compound	case	method	remark	Arrhenius activation energy of the reaction from the adsorbed state at 250 °C [eV]	log10 of the rate constant from the adsorbed state in s⁻¹ at 250 °C	log10(k_rev/s⁻¹) at 250 °C	log10 of the reactive sticking probability at 250 °C
a-HfO2 with a surface OH coverage of 6.7 per nm²	reaction O-H* + LaCp3 → O-La(C5H5)2* + CpH (LaCp3 = tris(cyclopentadienyl)lanthanum) at a full inhibitor layer of (dimethylamino)trimethylsilane (bound by SiMe3(NMe2) + H* → SiC3H9* + C2H7N; 2.5 per nm²), 1.19 nm² slab cell, gas phase at 10 Pa	transition-state theory on rev-vdW-DF2//r²SCAN+rVV10	not checked against measurements; one patch of a glass that a learned potential made; with estimated vibrations	2.07	-8.4	9.3	-18.0
hydroxylated SiO2(101) in the α-cristobalite phase with 4.9 single (Q³) silanol sites per nm²	reaction Mo(CO)6 → Mo(CO)5* + CO, 1.63 nm² slab cell, gas phase at 10 Pa	transition-state theory on rev-vdW-DF2//r²SCAN+rVV10	this method missed its lab check on sticking probabilities	1.32	0.3	6.7	-13.3